Formula  Space group  Functional  Remark  DOS near EF (about ±0.4 eV) [states/eV per atom]
cubic RbBi2  #227  r²SCAN+rVV10  doubtful: the k-mesh, or the interpolation on it, may be too coarse  0.283